We ran GGA-PBE on CoAg₃ in Pm3̄m (remark: not the ground state) and found that its VRH Poisson's ratio is 0.353, its polycrystalline longitudinal sound velocity is 3.808 km/s, its polycrystalline transverse sound velocity is 1.815 km/s and its θD from the mean sound velocity is 238.9 K.

When Sr₃AsBr₃ in Pm3̄m is calculated with PET-OMat-S (machine-learned potential), the VRH Poisson's ratio is 0.221, the polycrystalline longitudinal sound velocity is 3.748 km/s, the polycrystalline transverse sound velocity is 2.244 km/s and the θD from the mean sound velocity is 224.7 K.